CuNiH3 (space group Pm-3m, no. 221) | HSE06 | ΔH_f 0.1 eV per atom
ZnRh2 (space group Fd-3m) | r2SCAN | ρ 9.953 g/cm³ | nearest-neighbor distance averaged over all atoms 2.665 Å | a-axis length 7.127 Å | Zn-site bond length averaged over the 16 nearest neighbours 2.987 Å
Sc4Au3In (space group R-3m, no. 166) | LDA | V/N 19 Å³ per atom
ordered K0.5Li0.5F (space group R-3m, no. 166) | SCAN+rVV10 | ΔH_f -2.9 eV per atom